Computed values

We ran r²SCAN molecular dynamics on one impact of a neutral 14.3 eV Xe atom on bare Pt(111) slab (target at 0 K, bombarded at 45° to the normal, line of incidence 0.92 and 1.05 Å from two Pt atoms in the top surface plane, depth zero at the highest host atom, negative on the vacuum side) (remark: one trajectory, not a mean) and found that its depth of the impinging particle after 1.3 fs of simulation time is -4.40 angstrom, its depth of the impinging particle after 16.5 fs of simulation time is -3.91 angstrom, its depth of the impinging particle after 30.6 fs of simulation time is -3.45 angstrom, its depth of the impinging particle after 44.8 fs of simulation time is -2.98 angstrom, its depth of the impinging particle after 59 fs of simulation time is -2.53 angstrom and its depth of the impinging particle after 73.6 fs of simulation time is -2.08 angstrom. We ran r²SCAN molecular dynamics on one impact of a neutral 50 eV Ar atom on bare W(110) slab (incident perpendicular to a 0 K slab, targeted 0.1 Å from the uppermost W atom, undeflected path passing 0.10 Å from a top W atom and 1.48 Å from one 2.1 Å below the top, depths positive below and negative above the uppermost host atom) (remark: one trajectory, not a mean) and found that its depth of the impinging particle after 0.8 fs of simulation time is -4.27 angstrom, its depth of the impinging particle after 5 fs of simulation time is -3.62 angstrom, its depth of the impinging particle after 9.2 fs of simulation time is -2.97 angstrom, its depth of the impinging particle after 13.4 fs of simulation time is -2.32 angstrom, its depth of the impinging particle after 17.7 fs of simulation time is -1.68 angstrom and its depth of the impinging particle after 21.8 fs of simulation time is -1.28 angstrom. We ran r²SCAN molecular dynamics on one impact of a neutral 50 eV Ar atom on p(2×2)-reconstructed clean Si(100) with buckled dimers (θ = 0° from the surface normal, impact parameter b = 1.79 Å (Si, top layer) and 0.84 Å (Si, depth 1.4 Å), T_slab = 0 K, depth = 0 at the topmost host atom, negative above) (remark: one trajectory, not a mean) and found that its depth of the impinging particle after 0.8 fs of simulation time is -3.32 angstrom, its depth of the impinging particle after 5 fs of simulation time is -2.67 angstrom, its depth of the impinging particle after 9.2 fs of simulation time is -2.02 angstrom, its depth of the impinging particle after 13.4 fs of simulation time is -1.37 angstrom, its depth of the impinging particle after 17.8 fs of simulation time is -0.72 angstrom and its depth of the impinging particle after 22.3 fs of simulation time is -0.08 angstrom.